{"formula": "trigonal In₂GaAl₃Sb₆", "sg": "P31m, trigonal", "xc": "PBEsol", "calculated smallest direct gap [eV]": 0.417}